DFT results

2H-WS2 (P63/mmc) with Os on 4.17% of the W sites (7.7×10²⁰ cm⁻³), bulk layered crystal, periodic array of neutral dopants, at the undoped r2SCAN+rVV10 lattice, site symmetry mm2, no spin-orbit coupling
functional: LAK on r2SCAN+rVV10 geometries
remark: not checked against measurements
shift on doping of the fourth-lowest level into which the conduction band edge splits: 0.026 eV
spectral weight fraction of the fourth-lowest component of the split conduction band edge: 19 %
shift on doping of the fifth-lowest level into which the conduction band edge splits: 0.325 eV
spectral weight of the fifth-lowest level into which the conduction band edge splits: 9 %